Computed values

compound; space group; theory; εs
kesterite Cu2ZnGeS4; -; r2SCAN+rVV10; 10
Na3Sb(AsF6)2F6; P312; DFT-r2SCAN; 4
BiS2; C2/m; r2SCAN+rVV10; 53
Bi2Te5O13; P-1; r2SCAN+rVV10; 20